1. Hg3Zn3S4Te2 (space group No. 8): PET-OMat-S (machine-learned potential) Hill shear modulus 18.74 GPa, Young's modulus (Voigt–Reuss–Hill average) 49.78 GPa, maximum phonon frequency at Γ (simulation cell) 284.1 1/cm, Poisson's ratio (Hill) 0.328, longitudinal wave velocity of the polycrystalline aggregate 3.450 km s⁻¹, speed of sound (shear waves, polycrystal) 1.744 km s⁻¹
2. Ti5AlPb2 (space group No. 140), (100) face, t_film = 10.6 Å: r²SCAN electronic density of states near the Fermi level (within about 0.2 eV) 1.242 states/eV per atom